Calculated properties

When tetragonal TaNbRu<sub>2</sub> [P4/mmm, no. 123] is calculated with optB88-vdW (remark: doubtful: it includes the strain energy of another functional's geometry), the TaRu–NbRu mixing energy (P4/mmm endmembers as reference) is 0.840 meV atom⁻¹.
When tetragonal TaNb<sub>3</sub>Ru<sub>4</sub> [I4/mmm, no. 139] is calculated with optB88-vdW (remark: doubtful: it includes the strain energy of another functional's geometry), the TaRu–NbRu mixing energy (P4/mmm endmembers as reference) is 0.164 meV atom⁻¹.